First-principles data

| Formula | Space group | System | Method | Density of states within about 0.2 eV of the Fermi energy [states/eV per atom] | Strain energy [meV/atom] | Shear stress [GPa] |
|---|---|---|---|---|---|---|
| ordered Sn0.125Ge0.875 | #8 | under +6.75% shear between [010] and [100] | GFN1-xTB (tight binding) | 0.056 | 9.792 | 1.777 |